ordered W0.5Mo0.5, (001)-oriented film, ~13 Å thick ({110} of the parent cubic lattice), outermost Mo replaced by Ta by PBEsol → mean nearest-neighbour distance 2.692 Å, thickness between the outermost atoms 11.25 Å
Pt4SSe7 [Pm], sheet, 2 layers by PBE+D3(BJ) → mean nearest-neighbour distance 2.480 Å, thickness between the outermost atoms 7.641 Å, mean interlayer d-spacing 4.974 Å
BaMg2, (10-10)-oriented film, thickness ≈ 11 Å, Cd substituted for the outermost Mg by PBEsol → mean nearest-neighbour distance 3.259 Å, thickness between the outermost atoms 9.445 Å, first-neighbor distance from a substitutional site to the film's host atoms 2.946 Å
KTlI2 (110) surface [P4/mmm], thickness t = 15.3 Å by PBE → mean nearest-neighbour distance 3.622 Å, z_max − z_min of the slab's atomic positions 12.20 Å, separation of the closest pair of atoms 3.494 Å
CdIn (010) surface [Cmmm], thickness t = 4.7 Å by PBE → mean nearest-neighbour distance 3.225 Å, z_max − z_min of the slab's atomic positions 2.571 Å, separation of the closest pair of atoms 3.179 Å
3R-InSe, 2D sheet, 1-layer by PBE+D3(BJ) → mean nearest-neighbour distance 2.660 Å, thickness between the outermost atoms 5.389 Å, a-axis length 4.022 Å
Sc2In (11-20) surface [P6_3/mmc], thickness t = 5.0 Å by PBEsol → mean nearest-neighbour distance 2.989 Å, z_max − z_min of the slab's atomic positions 3.062 Å, separation of the closest pair of atoms 2.956 Å
CaCl2 (110) surface [Fm-3m], thickness t = 9.4 Å by PBEsol → mean nearest-neighbour distance 2.729 Å, z_max − z_min of the slab's atomic positions 7.254 Å, separation of the closest pair of atoms 2.679 Å
NbW (010) surface [Cmmm], thickness t = 9.0 Å by PBEsol → mean nearest-neighbour distance 2.715 Å, z_max − z_min of the slab's atomic positions 6.832 Å, separation of the closest pair of atoms 2.654 Å
HfWO4 (101) surface [P4/mmm], thickness t = 11.4 Å by PBEsol → mean nearest-neighbour distance 2.071 Å, z_max − z_min of the slab's atomic positions 10.37 Å, separation of the closest pair of atoms 1.946 Å
NbMo5 (100) surface [P2/m], thickness t = 11.0 Å by PBE → mean nearest-neighbour distance 2.618 Å, z_max − z_min of the slab's atomic positions 9.595 Å, separation of the closest pair of atoms 2.453 Å
Cu2SeTe [Pmm2], sheet, 2 layers by PBE+D3(BJ) → mean nearest-neighbour distance 2.482 Å, thickness between the outermost atoms 10.23 Å, mean interlayer d-spacing 6.491 Å
HfSn3Se2S6, 2D sheet by PBEsol → mean nearest-neighbour distance 2.577 Å, thickness between the outermost atoms 3.296 Å, a-axis length 7.340 Å, unit-cell edge length b 12.74 Å, average distance from Se to its 3 nearest neighbors 2.686 Å, average distance from S to its 3 nearest neighbors 2.572 Å
rock-salt MgSe (110) surface, thickness t = 7.8 Å by PBE → mean nearest-neighbour distance 2.584 Å, z_max − z_min of the slab's atomic positions 6.169 Å, separation of the closest pair of atoms 2.558 Å
In2GaAs2Sb [P3m1], (11-20) surface, 4.3 Å film by PBEsol → mean nearest-neighbour distance 2.540 Å, z_max − z_min of the slab's atomic positions 3.216 Å, separation of the closest pair of atoms 2.407 Å
InAl4P3As2 (010) surface [Cm], thickness t = 4.0 Å by PBE → mean nearest-neighbour distance 2.360 Å, z_max − z_min of the slab's atomic positions 2.880 Å, separation of the closest pair of atoms 2.302 Å